Task: estimate the r²SCAN result for an O atom (bonded to 1 In and 3 Zn; 3.06 Å from the defect) at an O vacancy (charge 0; the missing O was bonded to 3 In; nearest metals In at 1.7 Å, In at 1.8 Å, In at 2.1 Å, Zn at 3.1 Å and In at 3.2 Å) in amorphous form of InGaZnO4 (remark: not checked against measurements; a learned potential made the glass; with the core hole its sign may differ).
Answer: O 1s binding energy shift without final-state effects, relative to the O average in the defect-free film 0.04 eV and initial-state chemical shift of the O 1s XPS binding energy from the same atom's defect-free value -0.16 eV